| crystal | symmetry | system | theory | remark | result | measured |
|---|---|---|---|---|---|---|
| CaS2 | I4/mcm | - | LDA | - | Debye temperature derived from elastic moduli 470.2 K | - |
| Mg3ZnO4 | Cmmm | -1% biaxial strain in the (001) plane | PBEsol | - | E_strained − E_unstrained 2.371 meV/atom; average of the two in-plane principal stresses (tension taken as positive) -3.774 GPa | - |
| tetragonal AgMgSn₂Sr | I4̄m2 | - | PET-OMat-S (machine-learned potential) | - | softest optical mode frequency at q = 0 (negative if unstable) 38.88 1/cm | - |
| InGaP2 | Cmmm | at 3 GPa | r2SCAN | - | mean atomic volume 23.2 Å^3/atom | - |
| tetragonal NNbO₂Sr | P4mm | shear strain of +4.5% between the [100] and [001] directions | optB88-vdW | - | E_strained − E_unstrained 6.213 meV/atom; shearing stress 3.168 GPa | - |
| trigonal ordered ZnSe₀.₇₅Te₀.₂₅ | P3m1 | - | Stillinger-Weber (force field) | - | isotropic shear modulus μ (Hill approximation) 31.91 GPa; isotropic Young's modulus in the Voigt–Reuss–Hill (VRH) scheme 83.96 GPa; C11 139.9 GPa; C12 64.27 GPa; C13 45.63 GPa; C33 104.3 GPa | - |
| BeCd3S2Te2 | R3m | - | r2SCAN | - | electron effective mass m* 0.15 m₀ | - |
| monoclinic Br₂ClHRb₄ | P2/m | ε_[001] = -2%, uniaxial | HSE06 | - | calculated lowest direct band-gap energy E_dir 4.720 eV; E_strained − E_unstrained 0.735 meV/atom; uniaxial stress σ (positive in tension) -0.307 GPa | - |
| tetragonal Mg₂NbPd₃ | P4/mmm | (100) in-plane biaxial strain of +2% | optB86b-vdW | doubtful | E_strained − E_unstrained 9.257 meV/atom | - |
| tetragonal Hf₃Si₂ | P4/mbm | (110) in-plane biaxial strain of -3% | r2SCAN | - | a-axis length 6.972 Å; lattice parameter c 3.551 Å; ρ_calc 11.40 g/cm3; average nearest-neighbour interatomic distance 2.587 Å; d_min(Hf–first shell) 2.638 Å; longest Hf–neighbour distance in the first coordination sphere 2.804 Å | unstrained Hf3Si2 (U3Si2 type, P4/mbm): a = 7 Å, density = 10.92 g/cm³ |
| tetragonal FrNbS₄Tl₂ | I4̄2m | ε_[110] = +0.8%, uniaxial | r2SCAN | - | static relative permittivity 16.2 | - |
| tetragonal In₂NPSc₄Y₂ | I4/mmm | - | PBEsol | - | DOS within ~0.4 eV of E_F 0.498 states/eV per atom; isotropic shear modulus μ (Hill approximation) 57.63 GPa; isotropic Young's modulus in the Voigt–Reuss–Hill (VRH) scheme 141.5 GPa; maximum phonon frequency at Γ (simulation cell) 479.7 1/cm; VRH Poisson's ratio 0.228; longitudinal acoustic velocity (polycrystalline average) 5.770 km s⁻¹ | - |
| ilmenite-type GeO₃Zn | - | (0001) in-plane biaxial strain of -1.2% | PET-OMat-S (machine-learned potential) | - | mean atomic volume 10.2 Å^3/atom | - |
| Al4P3As | R3m | - | PBEsol | - | transverse wave speed c_T in a polycrystalline solid 4.029 km s⁻¹; Debye temperature derived from elastic moduli 483.7 K | - |
| cubic Al₂CTi₆ | Fm3̄m | - | PBEsol | - | bulk modulus B 135 GPa | - |
| triclinic S₂Se₃TeZn₆ | P1 | - | r2SCAN | - | average distance from Te to its 4 nearest neighbors 2.598 Å | - |